Computed values

Crystal & Space group & System & Method & Mean density of states in a window of roughly ±0.2 eV centred on E_F [states/eV per atom] \\
\hline
Sc5Sb4S(1 1 0) surface & I4/mmm & 11.4 Å film & r2SCAN meta-GGA & 0.256 \\